Simulation summary

Calculations on Ti5Mg2 (No. 12) with r²SCAN yield a shortest bond length from Mg to its first coordination sphere of 2.892 Å and a maximum distance from Mg to its first-shell neighbors of 3.040 Å. Calculations on BaMg2Si2O7 (No. 15) with r²SCAN yield a shortest bond length from Mg to its first coordination sphere of 1.952 Å and a maximum distance from Mg to its first-shell neighbors of 2.201 Å. Calculations on MgCdAgInS4 (No. 8) with r²SCAN yield a shortest bond length from Mg to its first coordination sphere of 2.404 Å and a maximum distance from Mg to its first-shell neighbors of 2.514 Å. Calculations on MgCdZn2O4 (Pm) with GGA-PBEsol yield a shortest bond length from Mg to its first coordination sphere of 1.927 Å and a maximum distance from Mg to its first-shell neighbors of 1.998 Å. Calculations on Mg3Al2SiO8 (No. 8) with r²SCAN yield a shortest bond length from Mg to its first coordination sphere of 1.879 Å and a maximum distance from Mg to its first-shell neighbors of 2.037 Å.